DFT results

Q: What does r2SCAN give for rhombohedral La2MgO6Sn in R-3, #148?
A: The mean Bader basin volume (La) is 18.1 Å³, the mean Bader basin volume (Mg) is 4.5 Å³, the mean Bader basin volume (Sn) is 9.3 Å³ and the mean Bader basin volume (O) is 13.2 Å³.

Task: estimate the r2SCAN result for G-phase Ge7Ni16Zr6.
Answer: mean Bader basin volume (Zr) 14.5 Å³, mean Bader basin volume (Ni) 12.6 Å³ and mean Bader basin volume (Ge) 14.1 Å³

Task: estimate the r2SCAN result for RuAsP in Pmn21.
Answer: mean Bader basin volume (Ru) 14.8 Å³, mean Bader basin volume (As) 16.9 Å³ and mean Bader basin volume (P) 15.3 Å³

Q: What does r2SCAN give for orthorhombic AgLa2S5Sb in Cmc21, #36?
A: The mean Bader basin volume (Ag) is 19.4 Å³, the mean Bader basin volume (La) is 21.1 Å³, the mean Bader basin volume (Sb) is 20.1 Å³ and the mean Bader basin volume (S) is 25.8 Å³.

Q: What does r2SCAN give for orthorhombic Al4Ni2Sc in Pnma, #62?
A: The mean Bader basin volume (Sc) is 11.3 Å³, the mean Bader basin volume (Ni) is 26.2 Å³ and the mean Bader basin volume (Al) is 9.9 Å³.

Task: estimate the r2SCAN result for orthorhombic Pb2Y in Cmcm, #63.
Answer: mean Bader basin volume (Y) 18.3 Å³ and mean Bader basin volume (Pb) 33.7 Å³

Task: estimate the r2SCAN result for Mg4IrIn in C2/c.
Answer: mean Bader basin volume (Mg) 8.6 Å³, mean Bader basin volume (Ir) 40.0 Å³ and mean Bader basin volume (In) 53.5 Å³

Q: What does r2SCAN+rVV10 give for Sr3As4 in Fdd2?
A: The mean Bader basin volume (Sr) is 20.0 Å³ and the mean Bader basin volume (As) is 34.5 Å³.